We ran scalar-relativistic LDA on a pair of neutral H and Zn atoms in vacuum (lowest state found, E(AB) − E(A) − E(B)) (remark: not checked against measurements) and found that its interaction energy (0.25 Å apart) is 407.5 eV, its interaction energy (0.3 Å apart) is 262.3 eV, its interaction energy (0.35 Å apart) is 175.4 eV, its interaction energy (0.4 Å apart) is 121.4 eV, its interaction energy (0.45 Å apart) is 86.70 eV and its interaction energy (0.5 Å apart) is 63.54 eV. When a pair of neutral Cr and Mn atoms in vacuum (lowest state found, E(AB) − E(A) − E(B)) is calculated with scalar-relativistic LDA (remark: not checked against measurements), the interaction energy (0.2 Å apart) is 11063.1 eV, the interaction energy (0.25 Å apart) is 6737.2 eV, the interaction energy (0.3 Å apart) is 4304.0 eV, the interaction energy (0.35 Å apart) is 2891.2 eV, the interaction energy (0.4 Å apart) is 2036.3 eV and the interaction energy (0.45 Å apart) is 1482.9 eV. We ran scalar-relativistic CCSD(T) on a pair of neutral Na and Sr atoms in vacuum (lowest state found, E(AB) − E(A) − E(B)) (remark: not checked against measurements) and found that its interaction energy (0.7 Å apart) is 300.7 eV, its interaction energy (0.8 Å apart) is 185.9 eV, its interaction energy (0.9 Å apart) is 122.0 eV, its interaction energy (1 Å apart) is 84.06 eV, its interaction energy (1.1 Å apart) is 59.64 eV and its interaction energy (1.2 Å apart) is 42.68 eV. We ran scalar-relativistic PBE0 on a pair of neutral Br and La atoms in vacuum (lowest state found, E(AB) − E(A) − E(B)) (remark: not checked against measurements) and found that its interaction energy (0.7 Å apart) is 944.3 eV, its interaction energy (0.8 Å apart) is 569.2 eV, its interaction energy (0.9 Å apart) is 360.5 eV, its interaction energy (1 Å apart) is 239.1 eV, its interaction energy (1.1 Å apart) is 162.8 eV and its interaction energy (1.2 Å apart) is 112.0 eV. When a pair of neutral H and Kr atoms in vacuum (lowest state found, E(AB) − E(A) − E(B)) is calculated with scalar-relativistic MP2 (remark: not checked against measurements), the interaction energy (0.25 Å apart) is 468.1 eV, the interaction energy (0.3 Å apart) is 314.0 eV, the interaction energy (0.35 Å apart) is 223.1 eV, the interaction energy (0.4 Å apart) is 165.0 eV, the interaction energy (0.45 Å apart) is 125.1 eV and the interaction energy (0.5 Å apart) is 96.16 eV. When an isolated pair of neutral P and Sn atoms (lowest electronic state found, relative to the separate atoms) is calculated with scalar-relativistic r2SCAN (remark: not checked against measurements), the interaction energy (1.2 Å apart) is 50.79 eV, the interaction energy (1.3 Å apart) is 33.50 eV, the interaction energy (1.4 Å apart) is 21.55 eV, the interaction energy (1.5 Å apart) is 13.19 eV, the interaction energy (1.6 Å apart) is 7.357 eV and the interaction energy (1.8 Å apart) is 0.721 eV. We ran scalar-relativistic CCSD(T) on a pair of neutral Rb and Sr atoms in vacuum (lowest state found, E(AB) − E(A) − E(B)) (remark: not checked against measurements) and found that its interaction energy (4 Å apart) is 0.012 eV. When a pair of neutral C and Ar atoms in vacuum (lowest state found, E(AB) − E(A) − E(B)) is calculated with scalar-relativistic LDA (remark: not checked against measurements), the interaction energy (0.35 Å apart) is 760.8 eV, the interaction energy (0.4 Å apart) is 545.0 eV, the interaction energy (0.45 Å apart) is 404.4 eV, the interaction energy (0.5 Å apart) is 310.1 eV, the interaction energy (0.6 Å apart) is 195.2 eV and the interaction energy (0.7 Å apart) is 120.7 eV.